{"compound": "H interstitial in amorphous In-Ga-Zn-O (In:Ga:Zn = 1:1:2)", "system": "model 8 (162 atoms/cell), Fermi level at E_C, reservoir ½H2", "method": "HSE06 (relaxed in HSE06)", "remark": "a learned potential made the glass; the activation energy is too high, to judge by measurements", "combined formation (lowest) and long-range migration energy, E_f + E_b, in the +1 charge state [eV]": 0.31}
{"compound": "hydroxyl-covered anatase TiO2(001) with a terminal OH density of 4.7 × 10¹⁴ cm⁻²", "system": "C atom (in C6H6N; bonded to N and 2 C) of the adsorbed product of the step OH* + aniline → NHPh* + H2O, surface coverage 0.78 nm⁻²", "method": "PBEsol ΔSCF on r2SCAN+rVV10 geometries", "remark": "the real surface's full reconstruction is left out; the product may have lower forms", "C 1s XPS binding energy referred to the vacuum level of the surface before adsorption and calibrated to a single measured peak [eV]": 290.73}
{"compound": "wurtzite GaN:Sc with 41.7% cation substitution and Sc columns running along the c axis", "system": "fully relaxed Ga28Sc20N48 supercell", "method": "r2SCAN+rVV10", "remark": "not checked against measurements", "piezoelectrically stiffened longitudinal sound velocity along the c axis [km s⁻¹]": 7.11}
{"compound": "cleavage of oxygen from surface-bound HCHO, with CH2 and O both staying adsorbed, on RuAl(100) terminated by aluminum", "method": "rev-vdW-DF2", "remark": "this method missed its lab check", "transition-state energy relative to the adsorbed reactant [eV]": 0.86, "saddle-point energy with respect to the gaseous reactant [eV]": -1.04}
{"compound": "gaseous TiF4(PH3)", "system": "name: tetrafluoro(phosphine)titanium", "method": "ωB97X-D3(BJ)", "zero-point vibrational energy [eV]": 0.990}
{"compound": "bare CoSi2(111), ending in a Si-Co-Si trilayer", "system": "C atom (bonded to 3 H and Pt; 6.3 Å above the adsorbate-free surface's top heavy atom) of intact adsorbed Pt(MeCp)Me3, coverage 0.91 per nm²", "method": "r2SCAN on r2SCAN+rVV10 geometries", "remark": "a charge-transfer final state, so the main line may lie higher", "net Bader charge of the core-ionized carbon atom, core-hole charge included [e]": -1.05, "Bader electrons gained by the adsorbate upon core-hole creation (overestimates the charge transfer)": 0.79}
{"compound": "Ba-doped polar orthorhombic HfO2 (Pca2₁) with Ba on 3.12% of cation sites and charge-compensating vacancies on 1.56% of O sites", "system": "(001) epitaxial film, +1% biaxial strain, alloy modeled by one Hf31BaO63 SQS", "method": "r2SCAN+rVV10", "effective coordination number (ECN) of Ba": 7.0, "average bond distance of Ba to its bonded neighbors [Å]": 2.600, "effective coordination number (ECN) of Hf": 6.6, "average bond distance of Hf to its bonded neighbors [Å]": 2.135, "effective coordination number (ECN) of O": 3.3, "average bond distance of O to its bonded neighbors [Å]": 2.135}
{"compound": "Si(111) with every top Si atom bearing a single H", "system": "etch step (*Si)2SiF2 + H2O(g) → (*Si)SiF2(OH) + *SiH (H2O breaking the Si-Si back bond; once the site has reacted with 1 HF), 1.15 nm^2 surface supercell", "method": "transition-state theory on HSE06-D3(BJ)//r2SCAN+rVV10", "remark": "r2SCAN+rVV10 missed its lab check on barriers", "log10(rate/s⁻¹) per free site, from the gas at 1 Torr and 25 °C": -14.7, "log10(rate/s⁻¹) per free site, from the gas at 1 Torr and 250 °C": -7.4, "log10(rate/s⁻¹) per free site, from the gas at 1 Torr and 600 °C": -3.4, "log10 of the rate coefficient in s⁻¹ for crossing the activation barrier from the adsorbed state, 25 °C": -8.2, "log10 of the rate coefficient in s⁻¹ for crossing the activation barrier from the adsorbed state, 250 °C": -0.1}